First-principles data

Crystal & Theory & Remark & Result \\
\hline
V monomer on monolayer WS₂ & transition-state theory on r²SCAN+rVV10 & this method missed its lab check on barriers & Γ_hop per path in the easiest direction at 25 °C 1400 s⁻¹; Γ_hop per path in the easiest direction at 100 °C 130000 s⁻¹; Γ_hop per path in the easiest direction at 250 °C 2.4e+07 s⁻¹; Γ_hop per path in the easiest direction at 400 °C 4.3e+08 s⁻¹ \\
lone Pb ad-atom on Cu(111) & transition-state theory on RPBE with r²SCAN+rVV10's prefactor & the same calculation in r2SCAN+rVV10 missed its lab check on barriers; only a scale, as the barrier is under 3 kT & Γ_hop per path in the easiest direction at 25 °C 1.8e+11 s⁻¹; Γ_hop per path in the easiest direction at 100 °C 2.4e+11 s⁻¹; Γ_hop per path in the easiest direction at 250 °C 3.3e+11 s⁻¹; Γ_hop per path in the easiest direction at 400 °C 4e+11 s⁻¹ \\
single Ta atom adsorbed on the Rh(111) surface at a biaxial tensile strain of 3% & transition-state theory on RPBE with PBEsol's prefactor & not checked against measurements & Γ_hop per path in the easiest direction at 25 °C 1e+06 s⁻¹; Γ_hop per path in the easiest direction at 100 °C 1.9e+07 s⁻¹; Γ_hop per path in the easiest direction at 250 °C 5.5e+08 s⁻¹; Γ_hop per path in the easiest direction at 400 °C 3.5e+09 s⁻¹ \\
individual iridium atom adsorbed on the (111) surface of gold under an equibiaxial compressive strain of 1.5% & transition-state theory on PBEsol with r²SCAN+rVV10's prefactor & not checked against measurements; functionals disagree on its spin & Γ_hop per path in the easiest direction at 25 °C 9.7e+09 s⁻¹; Γ_hop per path in the easiest direction at 100 °C 2.8e+10 s⁻¹; Γ_hop per path in the easiest direction at 250 °C 9.7e+10 s⁻¹ \\
individual silver atom adsorbed on the (111) surface of platinum under an equibiaxial compressive strain of 1.5% & transition-state theory on PBEsol with r²SCAN+rVV10's prefactor & not checked against measurements & Γ_hop per path in the easiest direction at 25 °C 1.5e+10 s⁻¹; Γ_hop per path in the easiest direction at 100 °C 3.8e+10 s⁻¹ \\